Crystal & Symmetry & Case & Functional & Remark & Result \\
\hline
low-density non-crystalline InGaZnO$_4$ (mass density 5.53 g/cm³) & - & O atom (bonded to 1 In, 1 Ga and 1 Zn; 2.73 Å from the defect) at an O vacancy holding one H (charge +1; as H on metal; the missing O was bonded to 1 In and 2 Ga; nearest metals Ga at 1.8 Å, Ga at 1.8 Å, In at 2.2 Å, Zn at 3.4 Å and In at 3.4 Å) & DFT-r2SCAN & not checked against measurements; a learned potential made the glass; without the cell's charged background, about 0.2 eV higher per unit of positive charge; with the core hole its sign may differ & initial-state O 1s binding energy relative to the average for oxygen in the defect-free film 0.15 eV; initial-state chemical shift of the O 1s XPS binding energy from the same atom's defect-free value 0.30 eV \\
HfO2 & Pca21 & W on Hf's site, in its lowest form at each charge & DFT-r2SCAN & the supercell may bias an open shell's anisotropy; not checked against measurements & biaxial strain coefficient of the formation energy ((001) plane, tensile strain positive) in charge state +1, Fermi energy at the valence-band maximum 76 meV/%; dE_f/dε (uniaxial stress ∥ [100], tensile ε > 0, q = +1, E$_F$ = E$_{VBM}$) 2 meV/% \\
amorphous Ga-Zn oxide (Ga:Zn = 5:1) & - & O atom (bonded to 3 Ga; 3.08 Å from the defect) at an O vacancy holding one H (charge -1; as H on metal; the missing O was bonded to 2 Ga and 2 Zn; nearest metals Ga at 1.4 Å, Ga at 1.7 Å, Ga at 2.1 Å, Ga at 3.0 Å and Ga at 3.6 Å) & HSE06 on r²SCAN geometries & such values missed their lab check; a learned potential made the glass; metals trap two of the electrons, and in HSE06 such forms are almost never as stable as charge +1 & ¹⁷O quadrupolar coupling constant C_Q 5.50 MHz \\
orthorhombic ZrSi$_2$ & Cmcm & substitutional W (W_Si) in the off-centre configuration, Si site, Wyckoff 4c, nearest neighbor Si, d$_{NN}$ = 2.39 Å & r²SCAN + defect scattering theory & not checked against measurements & orientationally averaged specific residual resistivity (dilute limit) 36.8 μΩ cm per at.%; a-axis residual resistivity per atomic percent in the dilute limit 25.9 μΩ cm per at.%; Δρ$_0$,b/c in the dilute limit 61.5 μΩ cm per at.%; out-of-plane (c-axis) residual resistivity per at.%, dilute limit 22.9 μΩ cm per at.% \\
hydrogenated amorphous silicon carbon nitride (SiCN:H) with 21 at.% H (model composition Si$_{46}$N$_{32}$C$_{26}$H$_{28}$) & - & reaction Si-N + HF → Si-F + H-N of one molecule with one Si-N bond, at one 1.79 Å bond picked for a low product, with the attacked Si bonded to 1 H and 3 N, and the leaving N to 3 Si at angles of 89° and 120° to the bond, in the product & r²SCAN+rVV10 & the glass is a bond-switching model & Bader charge on Si at the site of attack 3.05 e; leaving N Bader charge -2.01 e; partial charge (Bader) on the molecule's F -0.87 e; Bader charge on the transferred H atom 0.45 e \\
bare MgO(100) & - & etch step SOCl2(g) → Cl (on 1 Mg) + SOCl (on 2 Mg and 1 O) (SOCl2 breaking its S-Cl bond), 1.41 nm² cell & r²SCAN+rVV10 & - & change in the slab's outward dipole per simulation cell from the unreacted surface to the products before desorption -0.93 e Å \\
hydrogenated amorphous carbon (a-C:H) with 36% H (modelled as C96H54) & - & one triplet O2 molecule, at one cell's bottleneck, in a ring of 21 C atoms, centred 1.44 Å from the nearest atom of the undisturbed glass, closest contact O to H 1.94 Å, at the transition state & r²SCAN+rVV10 & the glass is a bond-switching model; the search can miss sites where the gas takes an electron or reacts & largest harmonic wavenumber of the guest species with the host immobilized 1480 cm^-1; ω$_{harm}$ of the guest (2nd highest mode, fixed host) 300 cm^-1; 3rd highest harmonic eigenfrequency of the guest with the glass immobilised 200 cm^-1; 4th highest harmonic eigenfrequency of the guest with the glass immobilised 150 cm^-1; 5th highest harmonic eigenfrequency of the guest with the glass immobilised 120 cm^-1 \\
CH$_2$COH(ads) → CH$_2$CO(ads) + H(ads) on the Ir(111) surface & - & - & harmonic transition-state theory on r²SCAN+rVV10//rev-vdW-DF2 & the same calculation in rev-vdW-DF2 missed its lab check on barriers & 200 °C forward rate constant, log10(k/s⁻¹) 7.5; 300 °C forward rate constant, log10(k/s⁻¹) 8.5; 400 °C forward rate constant, log10(k/s⁻¹) 9.1; lg(k$_{rev}$/s⁻¹) at 300 °C, site-normalised, unit coverages 6.1 \\
Cu interstitial in a-Y$_2$O$_3$ & - & energetically preferred site of each cell, arithmetic mean over cells & HSE06 on r²SCAN geometries & not checked against measurements; a learned potential made the glass & (2+/+) level relative to the valence band maximum 2.06 eV \\
tetragonal LiLaBi$_2$ & P4/nmm & structure optimized with r2SCAN & r²SCAN + Boltzmann transport with a constant mean free path & this method missed its lab check; without dispersion, so weakly bound layers or chains may lie too far apart; the bands' parts of the mean Hall coefficient nearly cancel, so unequal scattering could change even its sign; so anisotropic that a polycrystal's value can lie far from the mean & ordinary low-field Hall coefficient R$_H$ for B ∥ a at 295 K (negative for electrons) -3.51 ×10⁻¹⁰ m³/C; ordinary part of the weak-field Hall coefficient at 295 K for H//c (R$_H$ < 0 if electron-like) 5.08 ×10⁻¹⁰ m³/C; ordinary Hall coefficient R$_0$ in the weak-field limit at 295 K, averaged over directions (negative for electron-like carriers) -0.648 ×10⁻¹⁰ m³/C \\
bare beta-Si$_3$N$_4$ (0001) & - & band of the antisymmetric C-H stretch of CH3 bonded to N (the higher in wavenumber of 2 such; 4 modes per cell) at the reacting site after the step Hf(NEtMe)4 → Hf(NEtMe)3* + NEtMe*, simulation cell of 1.5 nm² & r²SCAN+rVV10 & such values missed their lab check in r2SCAN+rVV10; the product may have lower forms & intensity-weighted centroid of the harmonic frequencies 3078 cm^-1; anharmonic frequency (Morse estimate) 2946 cm^-1; harmonic frequency of the deuterated isotopologue (D replacing H) 2278 cm^-1 \\
gas-phase dissociative electron attachment e⁻ + Zn(OEt)2 → Zn(OEt) + OEt⁻ & - & - & B2GP-PLYP-D3(BJ)//ωB97X-D3(BJ) & not checked against measurements & thermodynamic threshold (T = 0 K) 1.96 eV \\
gas-phase reaction Ru(acac)2(CO)2 → Ru(acac)(CO)2 + acac & - & acac: acetylacetonato & CCSD(T)//PBE0-D3(BJ) & not checked against measurements & bond strength as the dissociation enthalpy at T = 298 K 319.3 kJ mol⁻¹ \\
Si(ads) on the CrB-type LuSi(010) surface (Lu termination) & - & unreconstructed, termination with the lowest surface energy & DFT-PBEsol & the same calculation in r2SCAN missed its lab check on pure metals' adatoms; this ideal face wouldn't be stable in equilibrium & hopping barrier along [001] 1.14 eV; hopping barrier across [001] 1.97 eV \\
ytterbium-doped wurtzite GaN (25% of cation sites) & - & zero stress, single Ga$_{36}$Yb$_{12}$N$_{48}$ SQS, homogeneous polarization switching via the nonpolar h-BN-like phase & DFT-r2SCAN & not checked against measurements & activation barrier for ferroelectric switching 308.3 meV per formula unit; end-point energy difference of the switching path (final minus initial) at fixed dopant arrangement 7.4 meV per formula unit; c-axis spontaneous polarization, half the polarization change on switching 115.5 μC cm⁻² \\
gaseous SnH(CF3)⁺ & - & doublet, cation of: hydrido(trifluoromethyl)tin & ωB97X-D3(BJ) & - & ZPE correction 0.508 eV; smallest harmonic wavenumber 99 cm^-1; maximum harmonic wavenumber ν̃_max 1885 cm^-1 \\
the reaction SiH* → H* + Si* on Mo/Si-terminated tetragonal MoSi2(110) & - & - & harmonic transition-state theory on RPBE//rev-vdW-DF2 & - & 200 °C forward rate constant, log10(k/s⁻¹) 10.6; 300 °C forward rate constant, log10(k/s⁻¹) 11.1; 400 °C forward rate constant, log10(k/s⁻¹) 11.3; lg(k$_{rev}$/s⁻¹) at 300 °C, site-normalised, unit coverages 11.1 \\
polar orthorhombic (Pca21) ZrO2 with Y on 3.12% of the cation sites and V on 3.12% of the cation sites & - & stress-free, one quasi-random Zr30YVO64 cell, single domain, axis 1 the long one and 3 along the polarization as counted from fluorite & DFT (LDA) & not checked against measurements & 33 component of the piezoelectric stress tensor e -1.95 C/m2; 31 component of the piezoelectric stress tensor e -1.84 C/m2; 32 component of the piezoelectric stress tensor e -2.04 C/m2; 15 component of the piezoelectric stress tensor e -0.23 C/m2; 24 component of the piezoelectric stress tensor e 0.76 C/m2 \\
interstitial N at the Σ3 (112)[1-10] symmetric tilt grain boundary in CsCl-type NiAl & - & 1.24 solute atoms per nm² & RPBE & not checked against measurements & ΔE$_{seg}$, most stable site, referenced to the like site in bulk NiAl (negative for binding) -0.62 eV \\
Si–O bond-breaking reaction of the SiO$_2$ model cluster SiF$_3$-OSiH$_3$ with HF and HCl in water & - & 3 more waters included explicitly, 1 mol dm⁻³ etchant with its components already associated, proceeds associatively, not by the lowest path found & ωB97M-V/C-PCM//B3LYP-D4 & this method missed its lab check & effective activation Gibbs energy at 25 °C (maximum rise above the lowest preceding minimum, reactants included) 53.2 kJ mol⁻¹ \\
monoclinic Ga$_2$O$_3$ & - & Ga vacancy paired with O-site F, charge +1, spin 3/2, on the Ga site with 4 O at a mean 1.84 Å and the O site with 3 Ga at a mean 1.91 Å, about Cs symmetry, nucleus: Ga with 6 O at 1.93 to 2.07 Å, 1.99 Å from the atom with the most spin, mean of 2 alike & PBEsol on HSE06 geometries & the ground state is unsure & ⁶⁹Ga quadrupole coupling constant 10.4 MHz; atomic spin population (Voronoi partitioning) -0.006 electrons \\
zinc-blende Si$_{0.5}$Ge$_{0.5}$ & - & Zn interstitial migration, an ordered alloy, path: the lowest for long-range travel, charge +2 & DFT-HSE06 & a rival form or path lies close; not checked against measurements & lowest principal component of the activation elastic dipole tensor, transition state minus the orientation average of the ground state (positive if the crystal expands) 0.6 eV; intermediate principal value of the saddle-point elastic dipole tensor relative to the orientation-averaged ground state (positive = expansive) 2.7 eV; maximum eigenvalue of the elastic dipole difference P$_{saddle}$ − ⟨P$_{gs}$⟩, with ⟨ ⟩ the average over orientations (positive = expansive) 2.7 eV \\
Ru(CH$_3$C(CH$_2$)C(CH$_2$)CH$_2$) adspecies on the Al-terminated (100) surface of RuAl & - & - & r²SCAN+rVV10//rev-vdW-DF2 & the same calculation in rev-vdW-DF2 missed its lab check & formation energy (reference species: Ru(s), CH$_4$(g), H$_2$(g)) 6.20 eV \\
amorphous Al2O3 with 7.2 OH per nm² & - & intact adsorbed trimethyl(pyrrolidino)silane, coverage 0.90 per nm² & r²SCAN on r²SCAN+rVV10 geometries & one small patch, and a learned potential made the glass; the surface is metastable, as it has a lower form; a bond of the surface opens & adsorption-induced vacuum level shift ΔE$_{vac}$ (relative to the surface without adsorbate) -0.97 eV \\
P21/c ZrO$_2$ with 6.25% of the cations replaced by Gd, charge-balanced by O vacancies at 1.56% site concentration & - & -3% biaxial strain relative to the polar phase's (001) plane, lowest-energy orientation for this phase, one Zr$_{30}$Gd$_2$O$_{63}$ SQS cell & DFT-r2SCAN & not checked against measurements; the monoclinic phase is strongly distorted & energy difference from the polar Pca2_1 film, E − E$_{film}$(Pca2_1) -22.7 meV per formula unit \\
clean TiN(100) & - & reaction Ru(PhEt)(Et-chd) → Ru(PhEt)* + Et-chd* (Ru(PhEt)(Et-chd) = (1-ethyl-1,4-cyclohexadiene)(ethylbenzene)ruthenium) at a full inhibitor layer of aniline (bound by aniline → C6H6N* + ½ H2; 4.5 per nm²), less one molecule per cell,, supercell area 1.78 nm², p$_{gas}$ = 10 Pa & transition-state theory on optB88-vdW//r²SCAN+rVV10 & not checked against measurements; a by-product's leaving isn't counted; a higher saddle may lie on the way; from a constrained structure, not a true saddle; its electronic state is in doubt; with estimated vibrations & log10(net TOF / s⁻¹) at 150 °C, without competing reactions -19.2; log10(net TOF / s⁻¹) at 250 °C, without competing reactions -15.8; log10(net TOF / s⁻¹) at 350 °C, without competing reactions -13.4 \\
SiF$_2$(ads) → SiF(ads) + F(ads) on NiSi(010) (Ni/Si termination, b < a < c) & - & - & RPBE//rev-vdW-DF2 & not checked against measurements & ΔE$_{rxn}$ (species adsorbed separately) -0.37 eV \\
the gas-phase ligand exchange CuCl + SiH3N(CH3)2 → Cu(N(CH3)2) + SiH3Cl & - & - & ωB97M-V//ωB97X-D3(BJ) & not checked against measurements & Δ$_r$H(298 K) 112.4 kJ mol⁻¹; molar Gibbs energy change on reaction at 100 °C and a pressure of 1 bar 111.1 kJ mol⁻¹; molar Gibbs energy change on reaction at 200 °C and a pressure of 1 bar 110.6 kJ mol⁻¹; molar Gibbs energy change on reaction at 300 °C and a pressure of 1 bar 110.1 kJ mol⁻¹; molar Gibbs energy change on reaction at 400 °C and a pressure of 1 bar 109.7 kJ mol⁻¹ \\
amorphous oxide with a metal composition of In:Ga:Zn = 2:1:2 & - & O atom (bonded to 2 In and 2 Zn; 3.53 Å from the defect) at an O vacancy (charge 0; the missing O was bonded to 3 In and 1 Ga; nearest metals Ga at 1.6 Å, In at 1.9 Å, In at 2.4 Å, In at 2.4 Å and Ga at 3.5 Å) & HSE06 on r²SCAN geometries & such values missed their lab check; a learned potential made the glass & ¹⁷O quadrupolar coupling constant C_Q 2.28 MHz \\
Mo3Al & Pm-3n & Cl trapped at a vacancy of Mo, Cl next to 3 Al and 6 Mo, including the vacancy's formation, Cl taken from HCl with release of H2, removed Mo referred to the pure element & PBEsol on rescaled r²SCAN geometries & not checked against measurements & heat of solution without zero-point correction 4.40 eV; E$_{sol}$ incl. r2SCAN ZPE 4.39 eV \\
pair of neutral As and Tc atoms in vacuum & - & lowest state identified, spin-unrestricted SCF & scalar-relativistic CCSD(T) & unlike r2SCAN's & N↑ − N↓ at 0.5 Å separation 0.00; N↑ − N↓ at 1.3 Å separation 0.00; N↑ − N↓ at 2 Å separation 2; N↑ − N↓ at 2.2 Å separation 2 \\
gas-phase reaction AlMe2(OiPr) + H2O → AlMe2(OH) + iPrOH & - & - & CCSD(T)//PBE0-D3(BJ) & not checked against measurements; the saddle lies below the separated products; the reactants first form a complex; the barrier from the reactants' complex may be much higher & single-step enthalpy of the transition state relative to separated reactants at 298 K -55.2 kJ mol⁻¹ \\